First-principles data

(0001)-oriented α-Al₂O₃ with its surface hydroxylated to 15.3 bridging OH per nm², Al atom (bonded to 3 Cl, and to 3 O of the surface) of intact adsorbed Al2Cl6, coverage 0.73 per nm² by PBEsol ΔSCF on r2SCAN+rVV10 geometries (remark: its lab check passed, but had no case like this; partly dissociated, with a bond stretched by over 18%) => core-level Al 2p3/2 binding-energy shift (relative to the substrate's own line) 1.48 eV